First-principles data

When C incorporated on the B sublattice in BInSc$_{3}$ (space group R-3m, no. 166) (1 out of 7) is calculated with r²SCAN (remark: doubtful), the near-Fermi-level density of states (DOS, window half-width ≈ 0.4 eV) is 0.646 states/eV per atom.

We ran GGA-PBE on a neutral vacant Ag site (9-fold site) in Ag$_{4}$Ge$_{2}$Zr$_{3}$ (space group P31m, no. 157) (supercell of 27 atoms) and found that its near-Fermi-level density of states (DOS, window half-width ≈ 0.4 eV) is 0.491 states/eV per atom.